formula	case	method	remark	result
amorphous In-Ga-Zn oxide (In:Ga:Zn = 4:1:1)	O atom (bonded to 4 In at 2.16 to 2.28 Å), defect-free, quenched sample 2	r2SCAN meta-GGA	such values missed their lab check; a learned potential made the glass	quadrupole coupling C_Q of ¹⁷O 2.68 MHz; field-gradient asymmetry η 0.71
β-phase Ga2O3 (C2/m) at a doping level of 1.6×10²¹ cm⁻³ (Si substituting for 4.17% of the Ga atoms)	ordered array of neutral impurities, 4 nearest-neighbor O, pure host's r2SCAN lattice, local symmetry Cs, spin-orbit coupling neglected	r2SCAN meta-GGA	not checked against measurements	shift on doping of the lowest level into which the valence band edge splits -0.229 eV; spectral weight of the lowest level into which the valence band edge splits 8 %; shift on doping of the second-lowest level into which the valence band edge splits -0.057 eV; spectral weight of the second-lowest level into which the valence band edge splits 37 %; shift on doping of the third-lowest level into which the valence band edge splits -0.007 eV; spectral weight of the third-lowest level into which the valence band edge splits 49 %